Calculated properties

According to r2SCAN meta-GGA, tetragonal Pb₄Zr₃O₁₀ in I4/mmm (at the lattice parameters of Ba₄Zr₃O₁₀) has a calculated band gap of 2.51 eV.
According to HSE06 hybrid DFT, tetragonal BaLaNiRuO₆ in I4̄ (remark: doubtful: the run may have ended in a false, metastable or unconverged electronic or spin state) has a calculated band gap of 1.44 eV.
According to rev-vdW-DF2, triclinic C₁₄H₁₆Cl₂N₂O₆ in P1̄ (+2.4% biaxial strain parallel to (100)) has a calculated band gap of 1.42 eV.
According to HSE06 hybrid DFT, Zn2WO4 in C2/c has a calculated band gap of 2.00 eV.
According to r2SCAN meta-GGA, rhombohedral PuPt₅ in R3m has a calculated band gap of 0.00 eV.
At the HSE06 hybrid DFT level, tetragonal Ru₅Pt₄ in I4/mmm (uniaxially strained by +3% along [110], zero transverse strain) shows a calculated band gap of 0.00 eV.
Experiment gives unstrained Ca2SnO4 (Pbam) a band gap of 5.05 eV. According to SOGGA, orthorhombic Ca₂SnO₄ in Pbam (+2% biaxial strain parallel to (100)) has a calculated band gap of 2.68 eV.
At the HSE06 hybrid DFT level, trigonal ordered Ba₁.₅Ca₀.₅GeO₄ in P3̄m1 shows a calculated band gap of 6.02 eV.
At the DFT-LDA level, hexagonal CaZnOTe in P6₃mc (at the lattice parameters of SrZnOTe) shows a calculated band gap of 1.32 eV.
According to r2SCAN meta-GGA, In4Al2N3As3 in P3m1 (at 3 GPa) has a calculated band gap of 0.00 eV.
According to rVV10, monoclinic PdNb₂S₆ in C2/m has a calculated band gap of 0.00 eV.
At the HSE06 hybrid DFT level, monoclinic HgZn₂Te₃ in Cm (Imm2 ordering) shows a calculated band gap of 1.29 eV.